Simulation summary

Task: estimate the PBEsol result for Au1 I1 Te2 (space group Pmma, orthorhombic) ((001) biaxial strain, ε_∥ = -3%, ε_⊥ = 0).
Answer: energy relative to the unstrained structure 17.32 meV/atom and average of the two in-plane principal stresses (tension taken as positive) -3.248 GPa

Q: What does PBEsol give for Ge1 O8 Si2 Sn1 (space group Pm, monoclinic) ((001) biaxial strain, ε_∥ = +2%, ε_⊥ = 0) (remark: doubtful)?
A: The energy relative to the unstrained structure is 12.27 meV/atom.

Q: What does EAM (force field) give for Al6 Cu1 Pt2 Ti3 (space group Imm2, orthorhombic) ((010) biaxial strain, ε = +1%)?
A: The energy relative to the unstrained structure is 1.043 meV/atom and the average of the two in-plane principal stresses (tension taken as positive) is 1.007 GPa.

Q: What does PBE give for Au1 F4 Na1 (space group I4/mcm, tetragonal) ((110) biaxial strain, ε = +1%)?
A: The energy relative to the unstrained structure is 0.516 meV/atom and the average of the two in-plane principal stresses (tension taken as positive) is 0.594 GPa.

Q: What does PET-OMAD-S+D3(BJ) (machine-learned potential) give for Ge3Si3N8 (space group Pm) (-3% uniaxial strain along [001], other dimensions held)?
A: The energy relative to the unstrained structure is 9.843 meV/atom and the uniaxial stress (tension positive) is -9.041 GPa.

Task: estimate the PBEsol result for a 2D slab of Hf1 S5 Se1 Sn2 (biaxial strain ε_∥ = +1.5%).
Answer: energy relative to the unstrained structure 4.136 meV/atom and average in-plane stress σ_2D (+ tensile, − compressive) 1.213 N/m

Q: What does PET-OMAD-S (machine-learned potential) give for ordered Hf0.5Ti0.5N (space group P4/mmm, tetragonal) (shear strain of +1.2% between the [100] and [001] directions)?
A: The energy relative to the unstrained structure is 0.582 meV/atom and the τ is 1.471 GPa.

Q: What does MACE-MPA-0 (machine-learned potential) give for Te1 Zn1 (space group P63mc, hexagonal) (under uniaxial strain of +1.5% in the [11-20] direction, other dimensions fixed)?
A: The energy relative to the unstrained structure is 1.556 meV/atom and the uniaxial stress (tension positive) is 1.100 GPa.